Calculated properties

Within r²SCAN+rVV10, triclinic C6H6KLiO7 (P-1, triclinic) is found to have a modulus of elasticity in shear of 15.0 GPa, a Young's modulus of 38.6 GPa, a Poisson coefficient of 0.29, a theoretical density of 1.99 g cm⁻³, a bulk modulus of 23.2 GPa and a universal anisotropy factor A_U of 3.8.
tetragonal Rb3TiOF5 (I4mm, tetragonal) was studied in r²SCAN + SOC, where its spin splitting of the valence band equals 0.00 meV and its energy separation of the spin-split conduction bands equals 0.00 meV.
Mg2TaNbN4 (P2/m) was studied in r2SCAN meta-GGA, where its reflectivity (450 nm) equals 30 %, its reflectivity (550 nm) equals 13 %, its reflectivity (633 nm) equals 35 % and its reflectivity (650 nm) equals 44 %.
rhombohedral Na3La3PaS8 (R-3m, rhombohedral) was studied in r²SCAN+rVV10, where its n(S 3p) per atom summed over filled states equals 4.7 and its centroid of the occupied S 3p PDOS (E_VBM = 0) equals -3.47 eV.
Within r2SCAN meta-GGA, Ba4PtAg3 (Pmm2) is found to have a plasma frequency of 3.10 eV, a Fermi velocity v_F (rms) of 4.23 ×10⁵ m/s, a ρλ of 23.2 ×10⁻¹⁶ Ω m², a ħω_p,min of 2.14 eV, a largest intraband plasma frequency of 3.62 eV and a best-axis ρλ of 18.1 ×10⁻¹⁶ Ω m².
Within r2SCAN meta-GGA, hexagonal lithium phosphide (P6_3/mmc, hexagonal) is found to have an effective mass of electrons in the (001) plane of 0.37 mₑ and an electron mass parallel to the c-axis of 0.25 mₑ.
Within r2SCAN meta-GGA, cubic Sc12MgFe6 (Im-3, cubic) is found to have a Sc local moment of -0.20 Bohr magnetons, a Mg local moment of -0.04 Bohr magnetons and a Fe local moment of 2.07 Bohr magnetons.
Within r2SCAN meta-GGA, rhombohedral Na2Pd3In (R-3m, rhombohedral) is found to have a Bader volume averaged over Na sites of 9.3 Å³, a Bader volume averaged over Pd sites of 24.8 Å³ and a Bader volume averaged over In sites of 22.1 Å³.